At the PBEsol level, O5 Ta2 (Cmmm, orthorhombic) (+1.6% biaxial strain in the (001) plane) (remark: doubtful) shows a lowest zone-centre optic mode frequency (negative when imaginary) of -70.43 cm-1. According to PET-MAD-S 1.6 (machine-learned potential), Al1 Ru1 (P213, cubic) (on the lattice of RuSi) has a lowest zone-centre optic mode frequency (negative when imaginary) of 117.3 cm-1. According to PBEsol, TiIrO4 (Cmmm) (-1% uniaxial strain along [001]) has a lowest zone-centre optic mode frequency (negative when imaginary) of -94.06 cm-1. At the WC level, wurtzite CdTe (P63mc, hexagonal) (at 1 GPa) shows a lowest zone-centre optic mode frequency (negative when imaginary) of 18.56 cm-1. At the GFN1-xTB (tight binding) level, hcp Cu (-1.2% biaxial strain in the (11-20) plane) shows a lowest zone-centre optic mode frequency (negative when imaginary) of 69.25 cm-1. According to LDA, MgGeN2 (P3m1) has a lowest zone-centre optic mode frequency (negative when imaginary) of 149.1 cm-1. At the PBEsol level, Ga1 In1 P1 Sb1 (P3m1, trigonal) (+2.4% biaxial strain in the (0001) plane, other dimensions held) shows a lowest zone-centre optic mode frequency (negative when imaginary) of 44.68 cm-1. At the PET-OMat-S (machine-learned potential) level, damiaoite (PtIn2) (+1% biaxial strain in the (001) plane) shows a lowest zone-centre optic mode frequency (negative when imaginary) of 120.6 cm-1. At the SevenNet-0 (machine-learned potential) level, Cl1 Ni2 P1 (P-4m2, tetragonal) (remark: doubtful: it relaxed to a cell whose proportions differ from the given one's by over 8%) shows a lowest zone-centre optic mode frequency (negative when imaginary) of 111.4 cm-1. At the PBEsol level, Sc3AlN4 (Pmmm) (+1.5% biaxial strain in the (100) plane, other dimensions held) (remark: doubtful: two programs disagree under PBEsol) shows a lowest zone-centre optic mode frequency (negative when imaginary) of -73.20 cm-1. At the PET-OMat-S (machine-learned potential) level, Al1 Ni2 Ti1 (Fm-3m, cubic) shows a lowest zone-centre optic mode frequency (negative when imaginary) of 107.4 cm-1. As measured, unstrained PbF2 (orthorhombic, Pnma) has a refractive index of 1.83 (powder, average index). As measured, unstrained PbF2 (phase not stated) has an electronic permittivity of 3.08. At the PBEsol level, orthorhombic PbF2 (+0.5% biaxial strain in the (010) plane) shows a lowest zone-centre optic mode frequency (negative when imaginary) of 23.18 cm-1, a mean electronic dielectric constant ε∞ of 3.688 and a n∞ (orientational average) of 1.920. At the PET-OMat-S (machine-learned potential) level, ordered SnS0.5Se0.5 (R-3m, rhombohedral) (-1.5% biaxial strain in the (11-20) plane) shows a lowest zone-centre optic mode frequency (negative when imaginary) of -45.33 cm-1. At the LDA level, Ni1 Si1 (Pmmn, orthorhombic) (+2.4% uniaxial strain along [010], other dimensions held) shows a lowest zone-centre optic mode frequency (negative when imaginary) of 181.2 cm-1. At the MACE-MPA-0 (machine-learned potential) level, Al1 K1 O4 Sn1 (P31c, trigonal) shows a lowest zone-centre optic mode frequency (negative when imaginary) of -86.91 cm-1. According to PET-OMAD-S (machine-learned potential), LiPtCdGa (F-43m) has a lowest zone-centre optic mode frequency (negative when imaginary) of 123.2 cm-1. At the SevenNet-0 (machine-learned potential) level, Cl2 Sr1 (Pnnm, orthorhombic) (remark: doubtful) shows a lowest zone-centre optic mode frequency (negative when imaginary) of 45.18 cm-1. According to MACE-MPA-0 (machine-learned potential), As2 In4 P1 Sb1 (Pm, monoclinic) has a lowest zone-centre optic mode frequency (negative when imaginary) of 38.75 cm-1. At the r2SCAN level, Mo1 N2 Ti1 (P-6m2, hexagonal) (at 4 GPa) shows a lowest zone-centre optic mode frequency (negative when imaginary) of 169.5 cm-1. At the PET-OMat-S (machine-learned potential) level, As2 B3 Ga1 N2 (Amm2, orthorhombic) shows a lowest zone-centre optic mode frequency (negative when imaginary) of -334.8 cm-1. According to MACE-MPA-0 (machine-learned potential), In2Al3P2As3 (R3m) has a lowest zone-centre optic mode frequency (negative when imaginary) of 37.62 cm-1. According to PET-OMAD-S (machine-learned potential), NbWO4 (Cmmm) has a lowest zone-centre optic mode frequency (negative when imaginary) of 130.3 cm-1. At the RPBE level, BaSr2O3 (P-3m1) (-3% uniaxial strain along [0001], other dimensions held) shows a lowest zone-centre optic mode frequency (negative when imaginary) of 71.04 cm-1. At the PBE+D3(BJ) level, Bi2 O2 Se1 (I4/mmm, tetragonal) shows a lowest zone-centre optic mode frequency (negative when imaginary) of 54.12 cm-1.